DFT results

* entrance-channel complex of the gas-phase MoF5 + CH3OH → Mo(CH3O)F4 + HF protolysis, multiplicity: doublet: ωB97X-D3(BJ) Mo–F distance (bond broken in the reaction) 1.88 angstrom, MBO of the Mo–F bond that breaks in the reaction 0.86, H–O distance (bond broken in the reaction) 0.97 angstrom, MBO of the H–O bond that breaks in the reaction 0.93, molybdenum–oxygen distance for the bond that the reaction forms 2.19 angstrom, MBO(Mo–O) for the bond formed during the reaction 0.38
* entrance-channel complex of the gas-phase Mo(NH2)F5 + NH3 → Mo(NH2)2F4 + HF protolysis, singlet spin state: ωB97X-D3(BJ) Mo–F distance (bond broken in the reaction) 1.92 angstrom, MBO of the Mo–F bond that breaks in the reaction 0.82, H–N distance (bond broken in the reaction) 1.01 angstrom, MBO of the H–N bond that breaks in the reaction 0.96, molybdenum–nitrogen distance for the bond that the reaction forms 2.27 angstrom, MBO(Mo–N) for the bond formed during the reaction 0.56